## LiYOTe in P4/nmm
DFT (r2SCAN) results
nearest neighbours (Y–O): 2.27 Å
nearest neighbours (Li–Te): 2.72 Å

## C5H5NIBr in P-1, No. 2
r²SCAN+rVV10 results
nearest neighbours (H–N): 1.04 Å
nearest neighbours (C–H): 1.08 Å
nearest neighbours (C–C): 1.38 Å
nearest neighbours (C–Br): 1.88 Å
nearest neighbours (H–I): 2.48 Å

## Ga4Pd6Y in P-6m2, No. 187
DFT (r2SCAN) results
energy of formation: -0.79 eV/atom

## SrSbO2F in P21/m, No. 11, Mössbauer signal from 121Sb nuclei
DFT (r2SCAN) results
isomer shift against InSb (Sb): -2.46 mm/s
quadrupole coupling (Sb): 17.84 mm/s
field gradient Vzz (Sb): -40.7 ×10²¹ V/m²
field gradient's asymmetry (Sb): 0.48

## C12H32Se2Si4 in P-1, No. 2
r²SCAN+rVV10 results
elastic constant (C44): 7.1 GPa
elastic constant (C55): 2.0 GPa
elastic constant (C66): 4.6 GPa
elastic constant (C14): -0.5 GPa
elastic constant (C15): -0.7 GPa
elastic constant (C16): 1.3 GPa

## K3H2Cl in P-3m1, No. 164
hybrid DFT (HSE06) results
computed least direct gap: 4.95 eV
computed band gap with spin-orbit coupling: 4.85 eV

## AgAlF5 in Immm
hybrid DFT (HSE06) results
computed band gap: 2.66 eV

## SmRhSn in P-62m
DFT (r2SCAN) results
wavelength (dip in reflectance): 430 nm
reflectance (dip in reflectance): 45 %

## C12H13ClN2O4 in P-1, No. 2
r²SCAN+rVV10 results
energy of formation: -0.38 eV/atom

## MnSe2O8 in C2/m, No. 12
r²SCAN+rVV10 results
largest spin moment within a sphere: 2.57 μB

## Bi5MgLa2 in Cmmm, No. 65
r²SCAN+rVV10 results
states at Fermi level with spin-orbit coupling: 0.58 per eV per atom

## CrMn6P4 in P-6m2
DFT (r2SCAN) results
unscreened plasma energy of free electrons: 2.38 eV
least unscreened plasma energy over polarisations: 2.31 eV
lowest plasmon: 21.15 eV
sunlight absorbed by an opaque piece: 47 %
daylight through a 10 nm film: 23 %
width of hyperbolic range: 0.00 eV

## GaRh4MgSc2 in P4/mmm, No. 123
DFT (r2SCAN) results
reflectance (450 nm): 42 %
reflectance (550 nm): 45 %
reflectance (633 nm): 60 %
reflectance (650 nm): 61 %

## NaPHSe3 in C2/m, No. 12
DFT (r2SCAN) results
energy of formation: -0.41 eV/atom

## CrCaNaCl6 in P-31c, No. 163
r²SCAN+U+rVV10 results
nearest neighbours (Cr–Cl): 2.37 Å
nearest neighbours (Ca–Cl): 2.71 Å
nearest neighbours (Na–Cl): 2.80 Å

## In9YCa2 in P4/mmm, No. 123
DFT (r2SCAN) results
electrons per atom (filled shells, Y 4d): 2.3
band centre from the Fermi level (filled shells, Y 4d): -2.18 eV
electrons per atom (filled shells, In 5s): 1.2
band centre from the Fermi level (filled shells, In 5s): -5.24 eV
electrons per atom (filled shells, In 5p): 2.1
band centre from the Fermi level (filled shells, In 5p): -2.86 eV

## orthorhombic WO2 in Pnma
r²SCAN+U shifted to the HSE06 gap results
refractive index at 589 nm (along a): 4.17
refractive index at 589 nm (along b): 4.03
refractive index at 589 nm (along c): 2.85

## BiSnSc4Te2 in P2/m, No. 10
r²SCAN+rVV10 results
remark: metallic, and in good metals electrons carry most of the heat
bulk over shear modulus: 1.67
longitudinal sound speed: 4.40 km/s
transverse sound speed: 2.54 km/s
mean sound speed: 2.81 km/s
Debye temperature: 284 K
minimum lattice thermal conductivity: 0.60 W/(m K)

## IrYC in P42/mmc, No. 131
DFT (r2SCAN) results
reflectance (450 nm): 44 %
reflectance (550 nm): 51 %
reflectance (633 nm): 50 %
reflectance (650 nm): 51 %

## VB in I41/amd
DFT (r2SCAN) results
states at the Fermi level per eV per atom of its element (V 3d): 0.59
states at the Fermi level per eV per atom of its element (B 2p): 0.039

## La4PdS7 in C2/m
DFT (r2SCAN) results
bulk modulus: 67 GPa

## LaSb3O9 in Cmcm
DFT (r2SCAN) results
elastic constant (C11): 312 GPa
elastic constant (C12): 65.5 GPa
elastic constant (C13): 59.6 GPa
elastic constant (C22): 270 GPa
elastic constant (C23): 101 GPa
elastic constant (C33): 318 GPa

## RhFeCr in I4mm, No. 107
DFT (r2SCAN) results
elastic constant (C11): 206 GPa
elastic constant (C12): 163 GPa
elastic constant (C13): 112 GPa
elastic constant (C33): 261 GPa
elastic constant (C44): 104 GPa
elastic constant (C66): 123 GPa

## Sr2PtAuN in P4/mmm
DFT (r2SCAN) results
mean Bader charge (Sr): 1.42 e
mean Bader charge (Pt): -0.31 e
mean Bader charge (Au): -1.21 e
mean Bader charge (N): -1.31 e